* Ru(0001) slab with an ordered (2×2) overlayer of O adatoms in threefold hcp positions (¼ monolayer), surface Ru atom (bonded to 9 Ru, and to I of the adsorbate; 1.2 Å below the adsorbate-free surface's top heavy atom) beside intact adsorbed EtI, adsorbed at an areal density of 0.99/nm²: r²SCAN ΔSCF on r²SCAN+rVV10 geometries (remark: its lab check passed, but had no case like this) Ru 3d5/2 core-level binding energy (CLBE, Fermi-level reference, aligned to one measured peak) 279.59 eV, Ru 3d5/2 chemical shift referenced to the substrate's own Ru 3d5/2 line -0.41 eV, initial-state component of the Ru 3d5/2 binding energy shift with respect to the substrate line -0.39 eV, Ru 3d5/2 final-state shift vs. the substrate line -0.02 eV
* clean (110)-oriented RuAl surface, surface Ru atom (bonded to 6 Al and 4 Ru, and to Cl of the adsorbate; level with the adsorbate-free surface's top heavy atom; one of 2 alike) beside intact adsorbed MoO2Cl2, adsorbed at an areal density of 1.00/nm²: PBEsol ΔSCF on r²SCAN+rVV10 geometries (remark: its lab check passed, but had no case like this; partly dissociated, with a bond stretched by over 18%; its calibration, in a metal, may not carry over; at best metastable, as a reacted form is lower) Ru 3d5/2 core-level binding energy (CLBE, Fermi-level reference, aligned to one measured peak) 278.60 eV